According to r2SCAN+D3(BJ)-ATM, AgAlSO5 in C2/c has an electron band mass of 0.46 m_0.